Formula; Symmetry; Case; Method; Remark; Result
CuScSb2S5; Cmc21; Mg atom occupying a Cu lattice site; r²SCAN+rVV10 with HSE06 band edges; -; "transition level ε(+1/-1) measured from the VBM 1.44 eV; transition level ε(+1/-1) measured down from the CBM 0.14 eV"
Ba4AgAuO6; Cmcm; F atom occupying an O lattice site, Wyckoff site 8g, x = 0.16, y = 0.4, z = 0.25; HSE06; further charges may be stable; "transition level ε(+1/0) measured from the VBM 2.24 eV; transition level ε(+1/0) measured down from the CBM 0.83 eV"
MgTeO4; P2/c; interstitial O; r²SCAN with HSE06 band edges; further charges may be stable; "transition level ε(+1/0) measured from the VBM 1.23 eV; transition level ε(+1/0) measured down from the CBM 2.38 eV"
yttrium hexaboride; Pm-3m; dilute Ga solute; r2SCAN; "it replaces Y; with a chemical potential of -3.23 eV for the replaced atom"; E_sol relative to the pure solute element 0.66 eV